Simulation summary

Q: What does r2SCAN+rVV10 give for the Bi_Te defect (site 1 of 2) in a sheet of GeSb2Se2Te2 (on 1 of 8 sublattice sites)?
A: The maximum local spin moment is 0.095 Bohr magnetons.

Q: What does DFT (LDA) give for the Ge_Sb defect (site 2 of 5) in ordered In0.2Al0.8Sb (#8) (on 1 of 15 sublattice sites) (remark: doubtful: it includes the strain energy of another functional's geometry)?
A: The substitutional energy is 0.76 eV.

Task: estimate the DFT-PBE result for the S_N defect in HfZrCN (#160) (on 1 of 7 sublattice sites).
Answer: density of states within about 0.4 eV of the Fermi energy 0.251 states/eV per atom

Task: estimate the DFT-PBEsol result for RuPdSi4 (11-20) (#166) (4.0 Å thick film).
Answer: calculated Eg 0.00 eV